DFT results

- Nb6N7 in R-3, rhombohedral: DFT (PBEsol) E_form -1.23 eV atom⁻¹